Simulation summary

HSE06 run on N on O's site in amorphous InGaZnO4, mean over 3 sites with 3 In + 1 Ga around the replaced O (remark: a learned potential made the glass; not checked against measurements, and a related check on crystals missed; the RPA puts such levels lower in energy) finished: transition level ε(+/-) measured down from the CBM = 1.01 eV
RPBE at r2SCAN's lattice run on low quartz (silicon(IV) oxide), Zr–F complex (ZrSi–FO), charge +1, C1 symmetry, local vibrational mode: the only one, mainly a stretch of Si-F, in a phonon gap (remark: its lab check passed, but had no case like this) finished: wave number within the harmonic approximation = 902 1/cm